{"formula": "HfZrO4", "sg": "I-4m2", "case": "under 10 GPa", "xc": "DFT-r2SCAN", "remark": "without LO-TO splitting", "top optical phonon [cm-1]": 694}
{"formula": "ScCu4Al", "sg": "F-43m", "xc": "HSE12s", "remark": "without LO-TO splitting", "top optical phonon [cm-1]": 316}
{"formula": "H2Cd2O3", "sg": "P-3m1", "xc": "BEEF-vdW", "remark": "without LO-TO splitting", "top optical phonon [cm-1]": 3787}
{"formula": "Ta2Co3Cu", "sg": "R-3m", "case": "shear strain of +4.5% between the [0001] and [1-100] directions", "xc": "CHGNet 0.3.0 (machine-learned potential)", "remark": "without LO-TO splitting", "top optical phonon [cm-1]": 288}
{"formula": "Mn2GaC", "sg": "C2/m", "xc": "PET-OMat-S (machine-learned potential)", "remark": "without LO-TO splitting", "top optical phonon [cm-1]": 636}
{"formula": "TiPdZnAl", "sg": "F-43m", "xc": "HSE03+SOC", "remark": "without LO-TO splitting", "top optical phonon [cm-1]": 259}
{"formula": "stannite Cu2CdSiTe4", "case": "+3% (110) biaxial strain, out-of-plane dimension fixed", "xc": "SevenNet-l3i5+D3(BJ) (machine-learned potential)", "remark": "without LO-TO splitting", "top optical phonon [cm-1]": 325}
{"formula": "PdSe2F", "sg": "C222_1", "case": "under uniaxial strain of +3% in the [100] direction, other dimensions fixed", "xc": "MACE-MPA-0 (machine-learned potential)", "remark": "without LO-TO splitting", "top optical phonon [cm-1]": 290}